{"compound": "orthorhombic Au3Cu5", "space_group": "Cmmm, no. 65", "system": "neutral point defect V_{Cu} (site 1 of 3), 32-atom supercell", "method": "HSE12", "density of states within about 0.4 eV of the Fermi level [states/eV per atom]": 0.204}
{"compound": "orthorhombic Ti3NbIr4Co4", "space_group": "Imm2, no. 44", "method": "r2SCAN", "density of states within about 0.4 eV of the Fermi level [states/eV per atom]": 0.656, "energy of mixing from NbIrCo and TiIrCo in the P63/mmc structure [meV/atom]": -4.850}
{"compound": "cubic NbPtCu4", "space_group": "F-43m, no. 216", "method": "rev-vdW-DF2", "remark": "doubtful: the average over energy may be far from the value at the Fermi level itself, and can even change the other way", "density of states within about 0.4 eV of the Fermi level [states/eV per atom]": 0.494}
{"compound": "tetragonal HfNi2Si2", "space_group": "I4/mmm, no. 139", "system": "point defect Al_{Ni}, site fraction 1/10", "method": "r2SCAN", "density of states within about 0.4 eV of the Fermi level [states/eV per atom]": 0.413}
{"compound": "LaIrSiN", "space_group": "P4/nmm", "system": "Sb substituting for Si, 1 in 8", "method": "AM05", "density of states within about 0.4 eV of the Fermi level [states/eV per atom]": 0.318}
{"compound": "Zr4NiGe", "space_group": "I422", "system": "As substituting for Ge, 1 in 4", "method": "HSE06", "density of states within about 0.4 eV of the Fermi level [states/eV per atom]": 0.808}
{"compound": "rhombohedral Al4HfZr2C6", "space_group": "R-3m, no. 166", "system": "neutral point defect Zr_{i}, 52-atom supercell", "method": "optPBE-vdW", "density of states within about 0.4 eV of the Fermi level [states/eV per atom]": 0.075}
{"compound": "Hf6RuIn2", "space_group": "P-62m", "method": "r2SCAN", "density of states within about 0.4 eV of the Fermi level [states/eV per atom]": 0.947}
{"compound": "Hf5ZrC4N2", "space_group": "P3m1", "system": "neutral C-on-N antisite (site 1 of 2), 48-atom cell", "method": "r2SCAN+SOC", "density of states within about 0.4 eV of the Fermi level [states/eV per atom]": 0.165}
{"compound": "monoclinic TiNb2C2", "space_group": "C2/c, no. 15", "system": "point defect Zr_{Ti}, site fraction 1/6", "method": "BLYP", "density of states within about 0.4 eV of the Fermi level [states/eV per atom]": 0.530}
{"compound": "orthorhombic Ba2CuO3", "space_group": "Immm, no. 71", "system": "point defect Ta_{Cu}, site fraction 1/5", "method": "HSE12s", "density of states within about 0.4 eV of the Fermi level [states/eV per atom]": 0.109}
{"compound": "NbMoSe3Te", "space_group": "P-3m1", "system": "Cl substituting for Te, 1 in 6", "method": "rVV10", "density of states within about 0.4 eV of the Fermi level [states/eV per atom]": 0.432}
{"compound": "rhombohedral Hf6NbC7", "space_group": "R-3m, no. 166", "system": "neutral point defect V_{C} (site 4 of 4), 42-atom supercell", "method": "PBEsol", "density of states within about 0.4 eV of the Fermi level [states/eV per atom]": 0.212}
{"compound": "orthorhombic ordered Ba0.5Sr0.5CuGe3", "space_group": "Amm2, no. 38", "method": "HSE06", "density of states within about 0.4 eV of the Fermi level [states/eV per atom]": 0.194, "highest zone-centre vibration of the computed cell [cm⁻¹]": 216.1, "energy of mixing from SrCuGe3 and BaCuGe3 in the I4mm structure [meV/atom]": 1.809}
{"compound": "rhombohedral CoNi3GeSi3", "space_group": "R3, no. 146", "method": "HISS", "density of states within about 0.4 eV of the Fermi level [states/eV per atom]": 0.189}
{"compound": "monoclinic La2Ag2O5", "space_group": "C2/m, no. 12", "system": "point defect Hg_{Ag}, site fraction 1/8", "method": "BLYP", "density of states within about 0.4 eV of the Fermi level [states/eV per atom]": 0.189}
{"compound": "trigonal Ta2WSe4Te2", "space_group": "P3m1, no. 156", "method": "LDA", "remark": "doubtful: the cell's symmetry or starting geometry may have kept it from a lower structure", "density of states within about 0.4 eV of the Fermi level [states/eV per atom]": 0.605}
{"compound": "Ti6AuAs2", "space_group": "P31m", "system": "neutral As vacancy, 27-atom cell", "method": "r2SCAN+SOC", "density of states within about 0.4 eV of the Fermi level [states/eV per atom]": 0.934}
{"compound": "cubic Co7ReFe8", "space_group": "Fd-3m, no. 227", "system": "far configuration", "method": "r2SCAN+rVV10", "density of states within about 0.4 eV of the Fermi level [states/eV per atom]": 0.463, "spin polarisation near the Fermi level [%]": -26.84, "net spin moment of the cell [μB]": 73.53, "largest spin moment on one atom [μB]": 3.144}
{"compound": "Nb3S4", "space_group": "P63/m", "system": "Ru substituting for Nb, 1 in 12", "method": "HSE06", "density of states within about 0.4 eV of the Fermi level [states/eV per atom]": 0.235}
{"compound": "trigonal ZrMoCN", "space_group": "P3, no. 143", "system": "neutral point defect V_{Mo} (6-fold site), 36-atom supercell", "method": "HSE06", "density of states within about 0.4 eV of the Fermi level [states/eV per atom]": 0.257}
{"compound": "beta-MoB", "space_group": "Cmcm, no. 63", "system": "point defect Au_{Mo}, doped with 25% gold", "method": "HSE06", "density of states within about 0.4 eV of the Fermi level [states/eV per atom]": 0.246}
{"compound": "tetragonal Au2AgSn", "space_group": "P4/mmm, no. 123", "method": "AM05", "density of states within about 0.4 eV of the Fermi level [states/eV per atom]": 0.300}
{"compound": "monoclinic TiNb11", "space_group": "P2/m, no. 10", "method": "HSEsol", "density of states within about 0.4 eV of the Fermi level [states/eV per atom]": 1.200}